## trigonal ScInW₂O₈ (space group No. 164)
DFT (PBEsol) results
ΔH_f: -2.3 eV per atom